Computed values

cubic Y2Sc6N (space group Fm-3m) | r2SCAN | V/N 24.0 A^3/atom
Mg2PtAg (space group Fm-3m) | r²SCAN+rVV10 | V/N 16.4 A^3/atom
monoclinic CsRbO2Cl (space group Cm) | HSEsol+SOC | V/N 28.5 A^3/atom
Al2GaP3 (space group R3) | HSE06 | V/N 20.5 A^3/atom
tetragonal Rh2CoAl3 (space group P4/mmm) | r2SCAN | V/N 12.6 A^3/atom
cubic MgZrMn4 (space group F-43m) | MACE-MPA-0 (machine-learned potential) | V/N 14.2 A^3/atom
tetragonal Hf3TaPd2 (space group P4mm) | mBEEF | V/N 18.3 A^3/atom
orthorhombic CaAl2Te4 (space group Cccm) | r2SCAN | V/N 32.2 A^3/atom
trigonal InGa3PBi3 (space group P3m1) | r2SCAN | V/N 30.5 A^3/atom
SnHfO4 (space group Pmmm) | PBEsol | V/N 12.4 A^3/atom
ZrPdIn (space group P63/mmc) | PBEsol | V/N 18.5 A^3/atom
hexagonal Ba2AgCuP2 (space group P-6m2) | vdW-DF-cx | V/N 24.1 A^3/atom
Ta3Al (space group Cmcm) | LDA | V/N 16.7 A^3/atom
tetragonal Si3CGe2 (space group I-4m2), -2.4% uniaxial strain along [110] | r²SCAN+rVV10 | V/N 16.8 A^3/atom
tetragonal ZrNb2N3 (space group P4/nmm) | HSE06 | V/N 11.0 A^3/atom
tetragonal YScCu (space group I4mm) | LAK | V/N 23.6 A^3/atom